Simulation summary

formula; case; method; highest harmonic wavenumber [cm-1]
[Ti(OH)(H2O)5]3+ (solvent: water); octahedral, singlet; B3LYP-D4/C-PCM with no outer waters; 3791